At the rev-vdW-DF2//r²SCAN+rVV10 level, the reaction Ru(C6H6)(chd) → Ru(chd)* + C6H6* (Ru(C6H6)(chd) = (benzene)(1,3-cyclohexadiene)ruthenium) at a full inhibitor layer of acetic acid (bound by AcOH → C2H3O2* + ½ H2; 7.6 per nm²), less one molecule per cell, on clean Ru(0001) (surface cell area 1.57 nm²) (remark: not checked against measurements; a structure isn't fully relaxed; a surface atom is drawn up, over an unknown barrier; from a constrained structure, not a true saddle; its electronic state is in doubt) shows a transition-state energy (relative to the separated reactants) of 6.72 eV, an activation barrier (from the adsorbed state) of 7.16 eV and a shift of the transition-state energy by the inhibitor (inhibited less uninhibited surface, each at its best site) of 9.27 eV.
At the optB88-vdW//r²SCAN+rVV10 level, the reaction MoCl5 → MoCl4* + Cl* at a full inhibitor layer of HCOOH (bound by HCOOH → CHO2* + ½ H2; 7.2 per nm²) on clean Mo(110) (surface cell area 1.54 nm²) (remark: not checked against measurements; the inhibitors move aside, over an unknown barrier) shows a transition-state energy (relative to the separated reactants) of 0.63 eV and a reaction energy (from the separated reactants to the adsorbed products) of 0.61 eV.
At the optB88-vdW//r²SCAN+rVV10 level, the reaction [C4H7O]* + HfCl4 → Cl* + [C4H7O]HfCl3* at a full inhibitor layer of butanal (bound by butanal → C4H7O* + ½ H2; 5.6 per nm²) on clean TiN (100) facet (surface cell area 1.78 nm²) (remark: not checked against measurements; from a constrained structure, not a true saddle) shows a transition-state energy (relative to the separated reactants) of 0.72 eV and an activation barrier (from the adsorbed state) of 1.30 eV.
At the r²SCAN+rVV10 level, the reaction O-H* + AlMe2(OiPr) → O-AlMe(OiPr)* + CH4 (AlMe2(OiPr) = isopropoxodimethylaluminium) at a full inhibitor layer of acetic acid (bound by AcOH + OH* → C2H3O2* + H2O; 3.4 per nm²) on amorphous SiO2 with 4.1 OH per nm² (1.45 nm² cell) (remark: not checked against measurements; an unconfirmed saddle; one patch of a glass that a learned potential made; the slab has a lower form) shows a transition-state energy (relative to the separated reactants) of -0.30 eV, an activation barrier (from the adsorbed state) of 1.16 eV and a shift of the transition-state energy by the inhibitor (inhibited less uninhibited surface, each at its best site) of 0.92 eV.